formula & space group & system & functional & remark & energy change of the overall reaction per etched atom [eV] \\
\hline
bulk LaF3 & P-3c1 & etch reaction LaF3(s) + 2 HNMe2(g) → LaF(NMe2)2(g) + 2 HF(g) & RPBE//r2SCAN+rVV10 & only r2SCAN+rVV10 has a lab check's verdict & 5.51 \\
solid ZrF4 & C2/c & etch reaction ZrF4(s) + 2 CO(g) → ZrF4(CO)2(g) & ωB97M-V//r2SCAN+rVV10 & only r2SCAN+rVV10 has a lab check's verdict & 2.08 \\
amorphous-phase Al2O3, θ(F) = 7.2 nm⁻² & - & reaction Al* + 3 F* + CO(g) → Al vacancy + AlF3(CO)(g) at a top Al atom (originally bonded to 2 O and 2 F), 1.11 nm² cell & r2SCAN+rVV10 & not checked against measurements; one patch of a glass that a learned potential made; the surface is metastable, as it has a lower form & 2.58 \\
solid Ga2O3 & C2/m & etch reaction 1/2 Ga2O3(s) + 3 HCl(g) + pyridine(g) → GaCl3(py)(g) + 1.5 H2O(g) (py = pyridine) & ωB97M-V//r2SCAN+rVV10 & only r2SCAN+rVV10 has a lab check's verdict & -1.50 \\
α-AlF3 (11-20) & - & reaction Al* + 3 F* + 3 CH4(g) → Al vacancy + Al(CH3)3(g) + 3 HF(g) at a top Al atom (originally bonded to 5 F), 1.39 nm² cell & rev-vdW-DF2//r2SCAN+rVV10 & r2SCAN+rVV10 missed its lab check on which materials etch & 9.25 \\
fluorinated monoclinic HfO2(-111), with 18.3 F per nm² & - & reaction Hf* + 4 F* + CH3CN(g) → Hf vacancy + HfF4(CH3CN)(g) at a top Hf atom (originally bonded to already come out onto the surface, 6.3 Å from its site, and has 6 F), in a rebuilt form of the surface, 1.31 nm² cell & HSE06-D3(BJ)//r2SCAN+rVV10 & not checked against measurements; the surface has many rebuilt forms, and lower ones may exist; the surface is metastable, as it has a lower form & 1.85 \\
(010) YF3 surface & - & reaction Y* + 3 F* + 3 CH4(g) → Y vacancy + Y(CH3)3(g) + 3 HF(g) at a top Y atom (originally bonded to 8 F), 1.66 nm² cell & RPBE//r2SCAN+rVV10 & r2SCAN+rVV10 missed its lab check on which materials etch & 11.57 \\
solid ZnO & P63mc & etch reaction ZnO(s) + 2 HCl(g) + TMEDA(g) → ZnCl2(TMEDA)(g) + H2O(g) (TMEDA = tetramethylethylenediamine) & HSE06-D3(BJ)//r2SCAN+rVV10 & only r2SCAN+rVV10 has a lab check's verdict & -1.86 \\
amorphous HfF4 & - & reaction Hf* + 4 F* + 4 CH4(g) → Hf vacancy + Hf(CH3)4(g) + 4 HF(g) at a top Hf atom (originally bonded to 6 F), 1.39 nm² cell & rev-vdW-DF2//r2SCAN+rVV10 & r2SCAN+rVV10 missed its lab check on which materials etch; one site of one small amorphous model & 11.85 \\
ScF3(100), fivefold site & - & reaction Sc* + 3 F* + 3 Hacac(g) → Sc vacancy + Sc(acac)3(g) + 3 HF(g) at a top Sc atom (originally bonded to 5 F), 1.62 nm² cell & r2SCAN+rVV10 & this method missed its lab check on which materials etch; the vacancy's form may be peculiar to r2SCAN+rVV10 & 4.13 \\
solid ZrF4 & C2/c & etch reaction ZrF4(s) + H(Me2amd)(g) → ZrF3(Me2amd)(g) + HF(g) (Me2amd = N,N'-dimethylacetamidinate) & HSE06-D3(BJ)//r2SCAN+rVV10 & only r2SCAN+rVV10 has a lab check's verdict & 2.52 \\
(10-14) NiCl2 surface & - & reaction Ni* + 2 Cl* + NH3(g) → Ni vacancy + NiCl2(NH3)(g) at a top Ni atom (originally bonded to 5 Cl), 1.44 nm² cell & RPBE//r2SCAN+rVV10 & not checked against measurements & 0.54 \\